Simulation summary

1. amorphous In-Ga-Zn-O (In:Ga:Zn = 1:3:6), O atom (bonded to 3 Ga; 3.34 Å from the defect) at interstitial H (charge +1; as a hydroxyl; nearest metals Zn at 2.4 Å, Ga at 2.4 Å, Ga at 2.5 Å, Ga at 2.5 Å and Zn at 2.6 Å): DFT-r2SCAN (remark: such values missed their lab check; a learned potential made the glass; includes a lasting rearrangement of the glass) ¹⁷O quadrupolar coupling constant C_Q 6.04 MHz, η$_{Q}$ 0.53
2. H interstitial near the Al$_{2}$O$_{3}$–Si(001) interface, 0.2 Å into the Si from interface 2, the lower (001) face of Si against Al2O3, bonded to 1 O at charge +1, bonded to 1 Si at charge -1: DFT-r2SCAN (remark: one site in one model; not converged with the cell's size; its depth differs with its charge; the same calculation in HSE06 missed its lab check) thermodynamic charge-state transition energy (+1/-1) from the top of the silicon valence band 0.17 eV